Computed values

| compound | system | theory | length of the new Si-Ge bond in the product [Å] |
|---|---|---|---|
| Ge(111) whose outermost Ge atoms each hold one H | reaction Ge-H* + SiH3(NiPr2) → Ge-SiH3* + HNiPr2 (ligand exchange on a hydrogen-ended surface), 1.25 nm² supercell | r2SCAN+rVV10 | 2.38 |